DFT results

the reaction CH2CNH* → CH2CN* + H* on Al-terminated NiAl(100) by RPBE//rev-vdW-DF2 => activation barrier relative to the adsorbed reactant 1.40 eV, transition-state energy relative to the gas-phase reactant -1.19 eV
elementary step OC(O)CFO* + * → CFO* + CO2* on Ir(100) by rev-vdW-DF2 (remark: this method missed its lab check) => activation barrier relative to the adsorbed reactant 0.69 eV